Computed values

TlPbIrO4 (space group Imma), 193Ir Mössbauer spectrum | r2SCAN meta-GGA | Mössbauer quadrupole splitting of iridium -1.14 mm/s | main component V_zz of the EFG tensor at Ir -7.16 ×10²¹ V/m² | quadrupole asymmetry parameter for iridium 0.41
Mg₆IrPd₅ (space group Cmmm), Mössbauer signal from 193Ir nuclei | r2SCAN meta-GGA | Mössbauer quadrupole splitting of iridium -0.29 mm/s | main component V_zz of the EFG tensor at Ir -1.85 ×10²¹ V/m² | quadrupole asymmetry parameter for iridium 0.33
Y₃Pd₂Au (space group P2₁/m), Mössbauer signal from 197Au nuclei | r2SCAN meta-GGA | Mössbauer quadrupole splitting of gold -2.09 mm/s | main component V_zz of the EFG tensor at Au -18.3 ×10²¹ V/m² | quadrupole asymmetry parameter for gold 0.68
Ni₃Au₂Zn₄ (space group C2/m), Mössbauer signal from 197Au nuclei | r2SCAN meta-GGA | Mössbauer quadrupole splitting of gold 1.38 mm/s | main component V_zz of the EFG tensor at Au 12.7 ×10²¹ V/m² | quadrupole asymmetry parameter for gold 0.42
Ti₅NbIr₂ (space group P-4m2), Mössbauer signal from 193Ir nuclei | r2SCAN meta-GGA | Mössbauer quadrupole splitting of iridium -0.67 mm/s | main component V_zz of the EFG tensor at Ir -4.36 ×10²¹ V/m² | quadrupole asymmetry parameter for iridium 0.02
Ce₂Ir₃Be (space group R-3m), Mössbauer signal from 193Ir nuclei | r2SCAN meta-GGA | Mössbauer quadrupole splitting of iridium 6.65 mm/s | main component V_zz of the EFG tensor at Ir 41.9 ×10²¹ V/m² | quadrupole asymmetry parameter for iridium 0.43
Ca4RuIr2 (space group C2/m), 193Ir Mössbauer spectrum | r2SCAN meta-GGA | Mössbauer quadrupole splitting of iridium 1.71 mm/s | main component V_zz of the EFG tensor at Ir 11.1 ×10²¹ V/m² | quadrupole asymmetry parameter for iridium 0.06
NaAg₂IrCl₈ (space group P2/m), Mössbauer signal from 193Ir nuclei | r²SCAN+rVV10 | Mössbauer quadrupole splitting of iridium 1.15 mm/s | main component V_zz of the EFG tensor at Ir 7.47 ×10²¹ V/m² | quadrupole asymmetry parameter for iridium 0.10